{"compound": "SiO2", "space_group": "Cc", "system": "+3% shear strain between [010] and [001]", "method": "GLLB-SC", "average electron effective mass [m_0]": 0.60, "experiment": "SiO2 (amorphous): electron mass 0.5 m_e (film, tunnelling effective mass, thermally grown thin oxide, Fowler-Nordheim tunnelling)"}
{"compound": "rhombohedral Rb3K2LiP2", "space_group": "R-3m", "method": "PBEsol", "average electron effective mass [m_0]": 0.17}
{"compound": "orthorhombic Cd4SeSTe2", "space_group": "Aem2", "method": "WC", "average electron effective mass [m_0]": 0.07}
{"compound": "Sr2AlNbO6", "space_group": "C2/m", "method": "r2SCAN", "average electron effective mass [m_0]": 0.96}
{"compound": "tetragonal yttrium orthotantalate (YTaO4)", "space_group": "P-4m2", "system": "at p = 5 GPa", "method": "GLLB-SC", "remark": "doubtful", "average electron effective mass [m_0]": 1.06}
{"compound": "titanite-type CaGe2O5", "space_group": "C2/c", "system": "+5.4% shear strain between [100] and [010]", "method": "r2SCAN", "average electron effective mass [m_0]": 0.35}
{"compound": "α-O", "space_group": "C2/m", "system": "at 4.5 GPa", "method": "HSE06+D3", "average electron effective mass [m_0]": 1.48}
{"compound": "hexagonal SrLiAs", "space_group": "P6_3/mmc", "method": "r2SCAN+rVV10", "average electron effective mass [m_0]": 0.43}
{"compound": "orthorhombic PbMg2ZnTe4", "space_group": "Pmm2", "method": "MS1", "average electron effective mass [m_0]": 0.56}
{"compound": "Al3Cu3SeS5", "space_group": "P31m", "system": "on the lattice of Sc3Cu3SeS5", "method": "r2SCAN", "average electron effective mass [m_0]": 0.36}
{"compound": "BaSiP2O8", "space_group": "C2/m", "system": "-2.4% biaxial strain in the (001) plane, other dimensions held", "method": "r2SCAN", "average electron effective mass [m_0]": 0.55}
{"compound": "orthorhombic PbH3BrClF", "space_group": "Pnma", "method": "rVV10", "average electron effective mass [m_0]": 1.28}